First-principles data

When regular zinc-oxygen bond near the interface of amorphous Al₂O₃ on amorphous InGaZn₄O₇ (0.2 Å into the amorphous Al2O3 from interface 1, total charge 0, reaction: among the atoms of Zn-O + HF, a step that breaks Zn-O, O-H, O-Al, Al-O, Al-O, Al-O, Al-O and F-H and forms Ga-O, O-Al, O-Al, O-Al, Al-O, Al-F, Al-O, Al-O, Al-O, Al-F, Al-O and O-H) is calculated with r2SCAN + transition-state theory with a kT/h prefactor (remark: one path at one site in one model; a more direct path may be much lower; an end point may not be fully relaxed; more than one step, with one saddle converged; the products have a lower arrangement; not checked against measurements), the common logarithm of the zero-point-corrected back-reaction rate in s⁻¹ at 125 °C is 3.9 and the common logarithm of the zero-point-corrected back-reaction rate in s⁻¹ at 400 °C is 7.8.

When Sc at the (11-21)[1-100] symmetric tilt grain boundary in hcp Ru (one solute atom per 0.84 nm²) is calculated with r²SCAN (remark: not checked against measurements; the host has moments that may be an artifact), the ΔE_seg,FS from substitutional bulk Ru, minimum-energy site on either fracture surface, negative if bound is -2.16 eV.

When Te_Sb in zinc-blende gallium antimonide (net charge +1 per defect, number density 1 x 10^20/cm^3, scattering by free charge carriers excluded) is calculated with HSE06 (partly with r2SCAN force constants) + T-matrix and Boltzmann transport (remark: the same calculation in r2SCAN missed its lab check on dopants that give free carriers; the defect's scattering is probably a little low), the mean phonon relaxation rate due to defect scattering at 0.5 THz is 0.0056 ns⁻¹, the mean phonon relaxation rate due to defect scattering at 1 THz is 0.15 ns⁻¹, the mean phonon relaxation rate due to defect scattering at 1.5 THz is 3.2 ns⁻¹, the mean phonon relaxation rate due to defect scattering at 2 THz is 8.0 ns⁻¹ and the mean phonon relaxation rate due to defect scattering at 3 THz is 2.9 ns⁻¹.

We ran B3LYP-D4/C-PCM on the second transition state in the aqueous cleavage of the Si-Si bond of Si(SiH3)F2-SiH3 (a cluster model of silicon) by water (helped by F⁻) (3 further explicit waters, etchant at 1 mol/L, associative path; at this point: Si-Si breaks) and found that its length of the Si–Si bond to the leaving group is 3.747 Å and its absolute value of the imaginary frequency is 141 1/cm.

When an O vacancy near the interface of amorphous Al2O3 on amorphous SiO2 (2.6 Å into the amorphous Al2O3 from interface 1, at a site bonded to 3 Al) is calculated with r²SCAN (remark: one site in one model; one charge is only metastable; the glass itself may hold the carrier; not converged with the cell's size; the same calculation in HSE06 missed its lab check), the trap energy ET − EV for the 0/-2 transition, with respect to the a-Al₂O₃ valence band is 4.59 eV.

When electron-induced heterolytic cleavage of gas-phase YS into the Y cation and the S anion is calculated with ωB97M-V//ωB97X-D3(BJ) (remark: not checked against measurements; a ground state's spin is unsure; spin-contaminated), the thermodynamic threshold (T = 0 K) is 9.17 eV.

We ran rev-vdW-DF2 on Al(C2H5)2(EtCp) adsorbed on Al-terminated RuAl(100) and found that its vibrational zero-point energy change accompanying adsorption is -0.07 eV, its net Bader charge of the adsorbate is -1.69 e, its ΔΦ_ads at an area of 1.61 nm² per adsorbate is 0.07 eV and its highest harmonic vibrational frequency of the adsorbate is 3072 1/cm.

We ran transition-state theory on r2SCAN+rVV10 on the reaction OH* + HCOOH → O2CH* + H2O on amorphous HfO2 with 6.7 OH per nm² (1.19 nm² cell, gas at 10 Pa) (remark: this method missed its lab check on sticking probabilities; an upper limit; no saddle was found; one patch of a glass that a learned potential made) and found that its log10 of the net turnover frequency in s⁻¹ at 150 °C, neglecting competing reactions is 4.6, its log10 of the net turnover frequency in s⁻¹ at 250 °C, neglecting competing reactions is 4.5, its log10 of the net turnover frequency in s⁻¹ at 350 °C, neglecting competing reactions is 4.5 and its log10 of the net turnover frequency in s⁻¹ at 450 °C, neglecting competing reactions is 4.5.